Calculated properties

With rev-vdW-DF2, we obtain for SnPtS2Te2 [P2/m] a formation energy of -0.4 eV/atom.
Calculations on O3ScY [R-3] with MACE-MPA-0 (machine-learned potential) yield a formation energy of -3.7 eV/atom.
Calculations on antifluorite Li2Te with GGA-PBE yield a formation energy of -1.0 eV/atom. Experiment gives Li2Te (Fm-3m) a formation enthalpy of -355.64 kJ/mol (298.15 K).
Calculations on CoIrSi2 [P21] with SevenNet-0 (machine-learned potential) yield a formation energy of -0.6 eV/atom.
With GGA-PBE, we obtain for BaSrTe6Ti2 [P-6m2] a formation energy of -1.0 eV/atom.
With r²SCAN+D3(BJ), we obtain for a 2D form of Ga3In3Se2Te4 [Cm] (number of layers: 1) a formation energy of -0.4 eV/atom.
Calculations on Al2PSb [Pmn21] with PW91 yield a formation energy of -0.4 eV/atom.
Calculations on CoIrNiRuSi8 [P2/m] with GGA-PBEsol (remark: doubtful: it includes the strain energy of another functional's geometry) yield a formation energy of -0.5 eV/atom.
With GGA-PBE, we obtain for NbO5Ta [Amm2] a formation energy of -2.7 eV/atom.
Calculations on SnGeO4 [P21/m] with GGA-PBEsol yield a formation energy of -1.7 eV/atom.
With MACE-MPA-0+D3(BJ) (machine-learned potential), we obtain for Hf4S5Se3 [Cm] a formation energy of -1.6 eV/atom.
Calculations on AuCoNi2Sn4 [P2/m] with GGA-PBE (remark: doubtful: it includes the strain energy of another functional's geometry) yield a formation energy of -0.2 eV/atom.